C5H7N11O6 in P-1; r²SCAN+rVV10; computed least direct gap 1.96 eV